DFT results

r2SCAN+rVV10 predicts that ZrSeCl (Pmmn) has a free-carrier plasma energy without interband screening of 3.89 eV, a smallest principal Drude plasma energy ħω_p of 0.86 eV, a lowest volume plasmon energy Ep of 2.17 eV, an optical transparency window width ΔE above the plasmon of 0.14 eV, a solar absorptance αs (opaque) of 59 % and a visible transmittance T_vis at a film thickness of 10 nm of 78 %.
r2SCAN+rVV10 predicts that Sc4Bi2SbTe (P2/m) has an optical absorption per unit volume of a small spherical particle in water between 400 and 700 nm of 12 μm²/μm³ and an optical absorption per unit volume of a small spherical particle in water between 700 and 1350 nm of 5.9 μm²/μm³.